At the r2SCAN shifted to the HSE06 gap level, orthorhombic RbPdH in Cmcm shows a calculated onset energy in excess of the band gap E$_g$ of 0.07 eV, a direct absorption onset at α = 10 μm⁻¹ of 2.56 eV and a photovoltaic efficiency limit of a 0.5 μm film from direct optical transitions of 24.4 %.

At the r2SCAN shifted to the HSE06 gap level, triclinic Cu$_2$NiSnSe$_4$ in P1 shows a calculated onset energy in excess of the band gap E$_g$ of 0.00 eV, a direct absorption onset at α = 10 μm⁻¹ of 1.07 eV, a direct contribution to the absorption coefficient at 589 nm of 46 per μm and a photovoltaic efficiency limit of a 0.5 μm film from direct optical transitions of 31.9 %.

At the r2SCAN+U+rVV10 shifted to the HSE06 gap level, monoclinic Tl$_2$WI$_2$Cl$_4$ in C2/m shows a calculated onset energy in excess of the band gap E$_g$ of 1.85 eV, a direct absorption onset at α = 10 μm⁻¹ of 3.22 eV, a direct contribution to the absorption coefficient at 589 nm of 0.90 per μm and a photovoltaic efficiency limit of a 0.5 μm film from direct optical transitions of 6.0 %.

According to r2SCAN+rVV10 shifted to the HSE06 gap, Rb2Te in P63/mmc has a calculated onset energy in excess of the band gap E$_g$ of 0.52 eV, a direct absorption onset at α = 10 μm⁻¹ of 3.69 eV, a direct contribution to the absorption coefficient at 589 nm of 0.00 per μm and a photovoltaic efficiency limit of a 0.5 μm film from direct optical transitions of 10.4 %.

According to r2SCAN+rVV10 shifted to the HSE06 gap, orthorhombic Tl$_2$PtBr$_2$Cl$_2$ in Pmm2 has a calculated onset energy in excess of the band gap E$_g$ of 2.15 eV, a direct absorption onset at α = 10 μm⁻¹ of 4.76 eV, a direct contribution to the absorption coefficient at 589 nm of 0.00 per μm and a photovoltaic efficiency limit of a 0.5 μm film from direct optical transitions of 0.9 %.

At the r2SCAN+rVV10 shifted to the HSE06 gap level, trigonal Nb$_3$SI$_3$Cl$_4$ in P3m1 shows a calculated onset energy in excess of the band gap E$_g$ of 0.04 eV, a direct absorption onset at α = 10 μm⁻¹ of 1.71 eV, a direct contribution to the absorption coefficient at 589 nm of 13 per μm and a photovoltaic efficiency limit of a 0.5 μm film from direct optical transitions of 28.6 %.

According to r2SCAN shifted to the HSE06 gap, Ca2CeHfN4 in P2/m, #10 has a calculated onset energy in excess of the band gap E$_g$ of 0.12 eV, a direct absorption onset at α = 10 μm⁻¹ of 2.40 eV, a direct contribution to the absorption coefficient at 589 nm of 2.6 per μm and a photovoltaic efficiency limit of a 0.5 μm film from direct optical transitions of 23.0 %.

According to r2SCAN+rVV10 shifted to the HSE06 gap, orthorhombic Cs$_2$NiP$_2$ in Cmcm has a calculated onset energy in excess of the band gap E$_g$ of 0.44 eV, a direct absorption onset at α = 10 μm⁻¹ of 2.39 eV, a direct contribution to the absorption coefficient at 589 nm of 1.6 per μm and a photovoltaic efficiency limit of a 0.5 μm film from direct optical transitions of 16.1 %.

At the r2SCAN+rVV10 shifted to the HSE06 gap level, rhombohedral CuSe$_3$I in R$\bar{3}$m shows a calculated onset energy in excess of the band gap E$_g$ of 0.35 eV, a direct absorption onset at α = 10 μm⁻¹ of 2.66 eV, a direct contribution to the absorption coefficient at 589 nm of 0.00 per μm and a photovoltaic efficiency limit of a 0.5 μm film from direct optical transitions of 13.7 %.

According to r2SCAN+U+rVV10 shifted to the HSE06 gap, triclinic TiICl$_2$ in P$\bar{1}$ has a calculated onset energy in excess of the band gap E$_g$ of 0.07 eV, a direct absorption onset at α = 10 μm⁻¹ of 3.45 eV, a direct contribution to the absorption coefficient at 589 nm of 0.00 per μm and a photovoltaic efficiency limit of a 0.5 μm film from direct optical transitions of 11.9 %.

According to r2SCAN shifted to the HSE06 gap, Cu2HgSiSe2S2 in C2 has a calculated onset energy in excess of the band gap E$_g$ of 0.06 eV, a direct absorption onset at α = 10 μm⁻¹ of 2.28 eV, a direct contribution to the absorption coefficient at 589 nm of 8.2 per μm and a photovoltaic efficiency limit of a 0.5 μm film from direct optical transitions of 31.2 %.

At the r2SCAN shifted to the HSE06 gap level, orthorhombic CsAgInF$_6$ in Imma shows a calculated onset energy in excess of the band gap E$_g$ of 0.13 eV, a direct absorption onset at α = 10 μm⁻¹ of 3.02 eV, a direct contribution to the absorption coefficient at 589 nm of 0.00 per μm and a photovoltaic efficiency limit of a 0.5 μm film from direct optical transitions of 6.1 %.

At the r2SCAN shifted to the HSE06 gap level, Li6WP4 in P63mc shows a calculated onset energy in excess of the band gap E$_g$ of 0.14 eV, a direct absorption onset at α = 10 μm⁻¹ of 1.99 eV, a direct contribution to the absorption coefficient at 589 nm of 9.5 per μm and a photovoltaic efficiency limit of a 0.5 μm film from direct optical transitions of 23.0 %.

According to r2SCAN+U shifted to the HSE06 gap, trigonal Rb$_3$NaMn$_2$O$_8$ in P$\bar{3}$m1 has a calculated onset energy in excess of the band gap E$_g$ of 0.17 eV, a direct absorption onset at α = 10 μm⁻¹ of 3.66 eV, a direct contribution to the absorption coefficient at 589 nm of 5.4 per μm and a photovoltaic efficiency limit of a 0.5 μm film from direct optical transitions of 13.8 %.

At the r2SCAN+rVV10 shifted to the HSE06 gap level, orthorhombic BiAlSe$_3$ in Ama2 shows a calculated onset energy in excess of the band gap E$_g$ of 0.34 eV, a direct absorption onset at α = 10 μm⁻¹ of 2.76 eV, a direct contribution to the absorption coefficient at 589 nm of 0.00 per μm and a photovoltaic efficiency limit of a 0.5 μm film from direct optical transitions of 9.9 %.

At the r2SCAN+U shifted to the HSE06 gap level, Sr4Fe3WO12 in P4/mmm shows a calculated onset energy in excess of the band gap E$_g$ of 0.22 eV, a direct absorption onset at α = 10 μm⁻¹ of 1.55 eV, a direct contribution to the absorption coefficient at 589 nm of 15 per μm and a photovoltaic efficiency limit of a 0.5 μm film from direct optical transitions of 24.8 %.